{"formula": "SnSi2CGe2", "sg": "Imm2", "xc": "HSE06 hybrid DFT", "mean atomic volume [A^3/atom]": 19.1}